Simulation summary

crystal; space group; case; functional; remark; result
Sr₂TeF₂; I4/mmm; -; HSE; -; calculated band gap 3.1 eV
LiGe₂(AsO₄)₃(101̄4) surface; R3̄c; -; HSE06, with the vacuum from r2SCAN+rVV10; -; "ionisation energy by HSE06 8.87 eV; electron affinity by HSE06 at the most stable face 4.52 eV"
Sr₃Cd₂P₂Se₂; R3̄m; -; DD-RSH-CAM with spin-orbit coupling; -; calculated band gap 2.2 eV
Sr₁₆AcBi₈Sc₇O₄₈; P1̄; -; r²SCAN; -; volume 14 Å³ per atom
NaLa₂Zr₂Ta₃S₁₀; Cm; -; HSE; -; calculated least direct gap 0.85 eV
K₃NaSn₂Se(111) surface; Fd3̄m; -; r2SCAN+rVV10; may be polar; surface energy 0.3 J/m²
MnFeH₄; P1; -; r²SCAN; -; "shear modulus 48 GPa; Young's modulus 118 GPa"
CsInSb; C2/m; -; r2SCAN+rVV10; -; volume 41 Å³ per atom
LiZr₃Pd₂N; P4/mmm; -; r²SCAN; -; "density 7.53 g/cm³; energy above competing phases 41 meV/atom; cohesive energy 5.44 eV/atom; states at Fermi level 0.41 per eV per atom"
Ti2RuOs; Fm-3m; -; r²SCAN; -; bulk modulus 247 GPa
wurtzite-derived orthorhombic zinc tin nitride(100) surface; Pna2₁; -; r²SCAN; -; surface energy 1.6 J/m²
VO₂F (vanadium dioxyfluoride); Cc; -; r²SCAN; -; "shear modulus 29 GPa; Young's modulus 68 GPa"
NiIrAs2Se2; P21; (100) surface, no spin; r²SCAN; -; surface energy 0.8 J/m²
Zn₂SnO₄ (zinc orthostannate); P4₁22; -; HSE; -; calculated band gap 3.3 eV
La₂NiBi(101) surface; Pnma; -; r²SCAN; on (101), C next to La, H to La and Ni; "barrier to splitting adsorbed CH4 in r2SCAN 0.80 eV; barrier to splitting gaseous CH4 in r2SCAN 0.66 eV; energy of CH4's fragments side by side in r2SCAN -1.07 eV; transition-state energy for splitting CH4 in r2SCAN 0.66 eV"
Pt₄Sn; I4/m; -; r²SCAN; -; formation energy -0.2 eV per atom
CaYNiGa₃(001) surface; Pmmn; spin-paired calculation; r²SCAN; -; work function 2.5 eV
Ba₃Ga₄O₆(AsO₄)₂; P321; -; r²SCAN; -; volume 14 Å³ per atom
LiTa₇O₁₂; P3̄1m; -; HSE; -; calculated band gap 0.6 eV
Lu₁₅W₈TcO₄₈; P1; -; r²SCAN; the magnetic order is undecided; magnetic moment 0.0 μB per atom
Ta₃S₄; P6₃/m; -; r²SCAN; -; bulk modulus 102 GPa
SrAlTaO₅; C2/c; -; HSE; -; calculated band gap 5.5 eV
MgSnF4; C2; -; r2SCAN+rVV10; -; volume 14 Å³ per atom
LaAcCoAlO₆; F4̄3m; -; TASK; -; calculated excess of the least direct gap over the band gap in TASK 0.00 eV
GdAg₄Cu₄In₃Ga₄TeSe₁₅; P1; -; HSE; -; calculated band gap 1.0 eV
Pt₂Ge; P6₃/mmc; -; r²SCAN; -; magnetic moment 0.0 μB per atom
KSrCaNF₂; P3m1; -; an optimally tuned hybrid (PBE-based); -; "tuned share of exact exchange at short range 18.0 %; spread of the Wannier function that it's tuned on 2.29 Å²"
CsNi2Ge2; I4/mmm; -; r²SCAN; -; volume 23 Å³ per atom
Tm₃B₅O₁₂(101) surface; Pmna; -; r²SCAN; -; surface energy 1.6 J/m²
HgZn₃Si₂₁P₃; P3̄m1; -; r2SCAN+rVV10; -; "elongation of the equilibrium shape 1; share of the equilibrium shape on its main form of face 72 %; mean surface energy of the equilibrium shape 0.64 J/m²"
SrPdO₃; P6₃cm; -; r2SCAN+rVV10; -; magnetic moment 0.0 μB per atom
Ni₃Ge₂Sb; Cmcm; -; r²SCAN; -; formation energy -0.2 eV per atom